compound  symmetry  case  method  CQ(⁶⁹Ga) [MHz]  electric field gradient asymmetry parameter  spin-up minus spin-down electron count in the atom's Voronoi cell [electrons]  PAW-sphere s spin population of the atom [electrons]  net p-electron spin within the atom's projector augmented-wave sphere [electrons]  Nd↑ − Nd↓ in the atom's PAW sphere [electrons]
GaN  -  interstitial rhodium, charge +2, spin 1/2, about Cs symmetry, nucleus: Ga with 4 N at 1.94 Å, 4.19 Å from the atom with the most spin  hybrid DFT (HSE06)  11.9  0.07  0.025  0.008  0.019  0.003
beta-Ga₂O₃  C2/m  magnesium incorporated on the gallium sublattice adjacent to nitrogen incorporated on the oxygen sublattice, charge +3, spin 1/2, on the O site with 3 Ga at a mean 1.91 Å and the Ga site with 6 O at a mean 2.00 Å, about C1 symmetry, nucleus: Ga with 3 O at 1.78 to 1.81 Å and 1 N at 2.17 Å, 2.17 Å from the atom with the most spin  hybrid DFT (HSE06)  71.7  0.05  0.001  -0.002  -0.002  0.005